ωB97X-D3(BJ) predicts that gaseous acnac⁻ (singlet, anion of: the neutral radical of the 4-methylamino-3-penten-2-onato ligand) has a length of the shortest C-H bond of 1.091 Å, a maximum C–H bond length of 1.111 Å, a length of the shortest C-N bond of 1.305 Å, a maximum C–N bond length of 1.446 Å, a shortest C–C bond of 1.417 Å and a d_max(C–C bond) of 1.539 Å.

ωB97X-D3(BJ) gives gaseous HNEtMe⁺ (doublet, cation of: ethylmethylamine) a length of the shortest C-H bond of 1.097 Å, a maximum C–H bond length of 1.110 Å, a C–C bond distance of 1.517 Å, a length of the shortest C-N bond of 1.434 Å, a maximum C–N bond length of 1.440 Å and a bond length r(N-H) of 1.022 Å.

ωB97X-D3(BJ) gives gaseous tBuOH⁺ (doublet, cation of: tert-butanol) a length of the shortest C-H bond of 1.095 Å, a maximum C–H bond length of 1.104 Å, a shortest C–C bond of 1.513 Å, a d_max(C–C bond) of 1.803 Å, a bond length r(C-O) of 1.344 Å and a bond length r(O-H) of 0.977 Å.

ωB97X-D3(BJ) gives gaseous toluene⁺ (doublet, cation of: toluene) a length of the shortest C-H bond of 1.093 Å, a maximum C–H bond length of 1.111 Å, a shortest C–C bond of 1.369 Å and a d_max(C–C bond) of 1.478 Å.